* Ta (Im-3m), free-standing 0.63 nm diameter [110] nanowire, 8 atoms per repeat: RPBE on rescaled r2SCAN geometries (remark: functionals differ widely on its moments; its moments gain little, and may vanish with more k-points) largest local magnetic moment on any atom 0.00 μB
* TaN (P-6m2), freestanding nanowire (growth direction [0001], diameter 1.07 nm), 24 atoms per repeat, as Ta12N12: DFT (r2SCAN) (remark: magnetic here, unlike the bulk, perhaps spuriously; functionals differ widely on its moments) largest local magnetic moment on any atom 0.44 μB, algebraically smallest magnetic moment on any atom (largest moment defined as positive) -0.44 μB, net magnetic moment per 24-atom cell (sum of atomic moments) 0.00 μB
* Co (P63/mmc), brittle cleavage along a (0001) sheet of P solutes occupying Co lattice sites, 4.78 P per nm² or 1 per 4 primitive cells of the plane, neutral cell, cut between atomic planes 1.98 Å apart: DFT-PBEsol largest local moment μ_max for a cleavage gap opened by 2.2 Å without relaxation 1.76 μB, maximum local magnetic moment at large rigid separation 1.76 μB
* TiN (Fm-3m), freestanding nanowire (growth direction [110], diameter 0.75 nm), 14 atoms per repeat, as Ti7N7: RPBE on rescaled r2SCAN geometries largest local magnetic moment on any atom 0.57 μB, algebraically smallest magnetic moment on any atom (largest moment defined as positive) -0.03 μB, net magnetic moment per 14-atom cell (sum of atomic moments) 1.49 μB
* C (P63/mmc), decohesion between adjacent (10-10) planes, graphitic structure, a cut that shares one atomic plane's atoms between the two sides: r2SCAN+rVV10 (remark: r2SCAN probably overstates the clean faces' magnetism; this cut was chosen for its relaxed work, and a flat one may break fewer bonds) largest local moment μ_max for a cleavage gap opened by 0.6 Å without relaxation 0.12 μB, largest local moment μ_max for a cleavage gap opened by 0.8 Å without relaxation 0.23 μB, largest local moment μ_max for a cleavage gap opened by 1.05 Å without relaxation 0.49 μB, largest local moment μ_max for a cleavage gap opened by 1.4 Å without relaxation 0.70 μB, largest local moment μ_max for a cleavage gap opened by 1.9 Å without relaxation 0.76 μB, largest local moment μ_max for a cleavage gap opened by 2.6 Å without relaxation 0.78 μB
* Ir (Fm-3m), freestanding nanowire (growth direction [110], diameter 0.97 nm), 14 atoms per repeat: PBEsol on rescaled r2SCAN geometries (remark: functionals differ widely on its moments) largest local magnetic moment on any atom 0.15 μB, algebraically smallest magnetic moment on any atom (largest moment defined as positive) 0.00 μB, net magnetic moment per 14-atom cell (sum of atomic moments) 1.04 μB
* Al3Sc (Pm-3m), free-standing 0.78 nm diameter [110] nanowire, 16 atoms per repeat, as Al12Sc4: DFT (r2SCAN) (remark: magnetic here, unlike the bulk, perhaps spuriously; functionals differ widely on its moments; its moments gain little, and may vanish with more k-points) largest local magnetic moment on any atom 0.17 μB, algebraically smallest magnetic moment on any atom (largest moment defined as positive) -0.01 μB, net magnetic moment per 16-atom cell (sum of atomic moments) 0.62 μB
* Ru (P63/mmc), freestanding nanowire (growth direction [10-10], diameter 1.15 nm), 36 atoms per repeat: PBEsol on rescaled r2SCAN geometries (remark: functionals differ widely on its moments) largest local magnetic moment on any atom 0.37 μB, algebraically smallest magnetic moment on any atom (largest moment defined as positive) 0.00 μB, net magnetic moment per 36-atom cell (sum of atomic moments) 2.50 μB